melt-quenched amorphous InGaZnO4 (quench rate 3 K/ps), O atom (bonded to 1 In, 1 Ga and 1 Zn; 3.14 Å from the defect) at an O vacancy (charge 0; the missing O was bonded to 3 In; nearest metals In at 1.9 Å, In at 2.0 Å, In at 2.1 Å, Zn at 2.9 Å and Ga at 3.4 Å) by r2SCAN meta-GGA (remark: such values missed their lab check; a learned potential made the glass) => ¹⁷O QCC (C_Q) 4.00 MHz, η_Q 0.43